Computed values

When a ZrGeAs(001) slab in P4/nmm is calculated with r2SCAN, the E_surf is 0.77 J m-2.
We ran r2SCAN+rVV10 on the (123) surface of Hg2SnGeAs4 in I-4 and found that its E_surf is 0.66 J m-2.
When the (110) surface of Ag23InS8Br8 in C2 is calculated with r2SCAN (remark: perhaps lowered by a distortion), the E_surf is 0.22 J m-2.
When an In2Zn3Au10Hf5(100) slab in I4/mmm is calculated with r2SCAN (remark: perhaps lowered by a distortion), the E_surf is 1.31 J m-2.